First-principles data

- MnP-type NiSi in Pnma: r²SCAN+rVV10 electronic DOS in a window of about ±0.2 eV centered on the Fermi energy 0.253 states/eV per atom
- IrAgTe4 (010) in P21/c, monoclinic, 9.9 Å film: DFT (LDA) electronic DOS in a window of about ±0.2 eV centered on the Fermi energy 0.310 states/eV per atom
- HfSeTe in P3m1, trigonal: DFT-PBE electronic DOS in a window of about ±0.2 eV centered on the Fermi energy 0.220 states/eV per atom, ⟨v_F⟩ 4.222 10⁵ m/s
- silver: DFT-PBEsol electronic DOS in a window of about ±0.2 eV centered on the Fermi energy 0.263 states/eV per atom, ⟨v_F⟩ 14.19 10⁵ m/s
- LiHg3 in P63/mmc, (0001) surface, 4.7 Å film: WC electronic DOS in a window of about ±0.2 eV centered on the Fermi energy 0.410 states/eV per atom
- ZrTi5N6 (010) in C2/m, monoclinic, 13.7 Å film: r²SCAN+rVV10 electronic DOS in a window of about ±0.2 eV centered on the Fermi energy 0.412 states/eV per atom
- TiNbAlC (11-20) in P-3m1, trigonal, 4.6 Å film: DFT-r2SCAN electronic DOS in a window of about ±0.2 eV centered on the Fermi energy 0.645 states/eV per atom
- WMoSi4, (100) film, about 9 Å thick ({110} on the underlying tetragonal axes): DFT-r2SCAN electronic DOS in a window of about ±0.2 eV centered on the Fermi energy 0.421 states/eV per atom
- dicopper antimonide, (001) slab, about 12 Å thick, with As for the outermost Sb: PW91 electronic DOS in a window of about ±0.2 eV centered on the Fermi energy 0.441 states/eV per atom
- MgAl (10-10) in R-3m, rhombohedral, 14.0 Å film: DFT-PBEsol electronic DOS in a window of about ±0.2 eV centered on the Fermi energy 0.446 states/eV per atom
- C49 TiSi2 in Cmcm, (001) surface, 5.3 Å film: DFT-PBEsol electronic DOS in a window of about ±0.2 eV centered on the Fermi energy 0.512 states/eV per atom
- HfSTe in P3m1, sheet, 4 layers: DFT-PBE electronic DOS in a window of about ±0.2 eV centered on the Fermi energy 0.169 states/eV per atom
- PtSn4 (110) in Ccce, orthorhombic, 8.4 Å film: r²SCAN+rVV10 electronic DOS in a window of about ±0.2 eV centered on the Fermi energy 0.454 states/eV per atom
- Ga2NAs in R3m, rhombohedral: DFT-PBE electronic DOS in a window of about ±0.2 eV centered on the Fermi energy 0.174 states/eV per atom
- MnP-type chromium phosphide: DFT-PBE electronic DOS in a window of about ±0.2 eV centered on the Fermi energy 0.826 states/eV per atom
- Mg2Bi in Amm2, (010) surface, 3.5 Å film: PBEsol+D3 electronic DOS in a window of about ±0.2 eV centered on the Fermi energy 0.290 states/eV per atom
- V2PAsS6 in Cm, monoclinic: PBE+D3(BJ) electronic DOS in a window of about ±0.2 eV centered on the Fermi energy 0.512 states/eV per atom, spin polarization ratio near the Fermi energy 99.85 %, highest spin magnetic moment among all atomic sites 1.807 μB
- SnGeSe4 in P2/m, monoclinic, nanosheet, 4 layers: DFT (LDA) electronic DOS in a window of about ±0.2 eV centered on the Fermi energy 0.143 states/eV per atom
- TiMo, (010) slab, about 12 Å thick ({110} on the underlying cubic axes), with Ni for the outermost Ti: DFT-r2SCAN electronic DOS in a window of about ±0.2 eV centered on the Fermi energy 0.968 states/eV per atom, spin polarization ratio near the Fermi energy 7.43 %, highest spin magnetic moment among all atomic sites 0.579 μB
- NiAuSn8 (010) in C222, orthorhombic, 11.6 Å film: DFT (LDA) (remark: doubtful) electronic DOS in a window of about ±0.2 eV centered on the Fermi energy 0.476 states/eV per atom
- rutile vanadium dioxide: DFT-PBEsol electronic DOS in a window of about ±0.2 eV centered on the Fermi energy 0.517 states/eV per atom, spin polarization ratio near the Fermi energy 91.14 %, highest spin magnetic moment among all atomic sites 1.033 μB
- TiMoN2 in P-3m1, trigonal: DFT-PBEsol electronic DOS in a window of about ±0.2 eV centered on the Fermi energy 0.269 states/eV per atom, ⟨v_F⟩ 3.673 10⁵ m/s
- hexagonal close-packed aluminum (10-10), 7.4 Å film: WC (remark: doubtful) electronic DOS in a window of about ±0.2 eV centered on the Fermi energy 0.481 states/eV per atom
- BaCuInH6 in F-43m, cubic: DFT-PBE electronic DOS in a window of about ±0.2 eV centered on the Fermi energy 0.130 states/eV per atom